Calculated properties

HoIn3 [Pm-3m], (110) surface, ending in 2 In over HoIn and, on the other side, ending in HoIn over 2 In; DFT-r2SCAN; mean surface energy 0.92 J/m²; mean tensile surface stress averaged over directions 1.3 N/m
CuBS<sub>2</sub> (103) [I-42d, #122], terminated by a half-occupied layer of S over Cu; DFT-r2SCAN; mean surface energy 0.63 J/m²; filled surface states above valence top 0.10 eV; empty surface states below conduction bottom 0.66 eV; mean tensile surface stress averaged over directions 0.4 N/m
Sr2GaWO6(0 1 1) [P2_1/c, monoclinic], terminated by half a plane of Ga, with SrO2 beneath; r2SCAN+U; mean surface energy 0.67 J/m²; mean tensile surface stress averaged over directions 0.2 N/m
B2 ScRu (111) [Pm-3m, #221], terminated by Ru over Sc and, on the other side, terminated by Sc over Ru; DFT-r2SCAN; mean surface energy 2.29 J/m²; mean tensile surface stress averaged over directions 1.7 N/m
Sr<sub>2</sub>Cu<sub>2</sub>ZnO<sub>2</sub>S<sub>2</sub> (103) [I4/mmm, #139], terminated by ZnO over Sr and, on the other side, terminated by Sr over Cu; DFT-r2SCAN; mean surface energy 0.75 J/m²; empty surface states below conduction bottom 0.18 eV; mean tensile surface stress averaged over directions 1.5 N/m
CaCu5-type YCo<sub>5</sub> (10-11), terminated by a half-occupied layer of Co over Co and Co and, on the other side, terminated by a half-occupied layer of Co over YCo<sub>2</sub>; DFT-r2SCAN; mean surface energy 2.14 J/m²; mean tensile surface stress averaged over directions 1.6 N/m
LaFeGe3 [I4mm], (001) surface, ending in 2 Ge over Fe and, on the other side, ending in Ge over La; DFT-r2SCAN; mean surface energy 1.11 J/m²; mean tensile surface stress averaged over directions 1.3 N/m
Au<sub>2</sub>PdIn (001) [P4/mmm, #123], terminated by 2 Au over PdIn and, on the other side, terminated by PdIn over 2 Au; DFT-r2SCAN; mean surface energy 1.03 J/m²; mean tensile surface stress averaged over directions 2.6 N/m